Computed values

At the LDA level, a sheet of AlSb shows an electron affinity of 4.31 eV.
At the PBE level, a nanosheet of Ga2SeS (remark: doubtful) shows an electron affinity of 4.13 eV.